Compound  Space group  Case  Functional  Remark  Result
Pb₄HgS₅  R3̄m, rhombohedral  -  r²SCAN  -  orientationally averaged effective hole mass (harmonic average) 0.360 m_0
Mo₂Ni₇  C2/m, monoclinic  -  SevenNet-l3i5 (machine-learned potential)  -  volume 12 Å3/atom
uranium trialuminide (UAl₃)  Pm3̄m, cubic  uniaxial strain ε = +2.25% along [001]  HSE06  not the ground state; doubtful  min. optical phonon freq. at Γ (imag. as negative) 151.5 1/cm
Co₅PtNi₂  I4/mmm, tetragonal  -  PBEsol  -  ρ_calc 11.37 g cm⁻³; average distance from each atom to its closest neighbor 2.469 Å; length of lattice vector a 3.534 Å; length of lattice vector c 14.20 Å; avg. NN distance at the Co site (12 neighbors) 2.509 Å